{"compound": "Co6RhPt", "space_group": "P-6m2", "method": "r²SCAN", "ρλ along the worst axis [×10⁻¹⁶ Ω m²]": 10.8, "spin polarisation of the current [%]": 53}
{"compound": "PdZn5", "space_group": "Cmmm", "method": "r²SCAN", "bulk modulus B_0 [GPa]": 119}